First-principles data

With r²SCAN+rVV10, we obtain for a freestanding Hf$_{0.5}$Zr$_{0.5}$O$_{2}$ membrane with (111) faces and 2 cation layers, derived from the polar oIII polymorph (Pca2_1) (polarization along c, alternating Hf and Zr planes, 4 O per 45 Å² cell on each surface replaced by 2 F each) (remark: not checked against measurements; it may have no barrier to the lower form; only metastable) a vacuum level difference between the polar faces (positive minus negative) of -0.43 eV and an ionisation potential shift relative to the clean slab (measured from the bulk valence band maximum, averaged over the two faces) of 2.71 eV.

Calculations on a freestanding HfO$_{2}$ membrane with (011) faces and 8 cation layers, derived from the polar oIII polymorph (Pca2_1) (P along c, 1 F⁻ added to the P+ surface and 1 H⁺ to the P− surface per 37 Å²) with PBEsol on r²SCAN+rVV10 geometries (remark: not checked against measurements; sensitive to the arrangement of H) yield a vacuum level difference between the polar faces (positive minus negative) of 2.39 eV.

Calculations on a free-standing (011) film of 8 cation layers cut from polar orthorhombic (Pca21) ZrO2 (polar axis c, at +3% biaxial strain, with 1 × (OH⁻ added on the positive face and H⁺ added on the negative face) per 40 Å² cell) with PBEsol on r²SCAN+rVV10 geometries (remark: not checked against measurements; sensitive to the arrangement of H) yield a vacuum level difference between the polar faces (positive minus negative) of 1.52 eV.